First-principles data

| formula | space group | case | functional | result |
|---|---|---|---|---|
| Fe5Co3NiPd | Cm | +1.5% uniaxial strain along [010] | DFT-r2SCAN | density of states within about 0.2 eV of the Fermi energy 0.592 states/eV per atom; spin polarization around the Fermi energy -58.34 %; maximum site-projected spin moment 3.057 μB |
| Mg2Y3In intermetallic | Cmmm, No. 65 | - | DFT-PBEsol | density of states within about 0.2 eV of the Fermi energy 0.927 states/eV per atom |
| LaZn2GeC | Cmcm | -0.8% biaxial strain in the (001) plane | DFT-PBEsol | density of states within about 0.2 eV of the Fermi energy 0.413 states/eV per atom; E(ε) − E(0) 1.118 meV/atom; mean in-plane normal stress in the tension-positive convention -1.226 GPa |
| WNi5Al4 intermetallic | P4/mmm, No. 123 | - | r2SCAN+SOC | density of states within about 0.2 eV of the Fermi energy 0.588 states/eV per atom |